Simulation summary

formula	theory	remark	distance to the nearest Ag atom (at the easiest hop's saddle) [Å]	height above the clean surface's outermost atom (at the easiest hop's saddle) [Å]	Bader charge (at the easiest hop's saddle) [e]	magnitude of its Hirshfeld spin moment (at the easiest hop's saddle) [μB]
isolated Ir(ads) on biaxially strained Ag(111) (ε = −1.5%, compressive)	r2SCAN+rVV10	functionals disagree on its spin	2.59	1.93	-0.25	1.62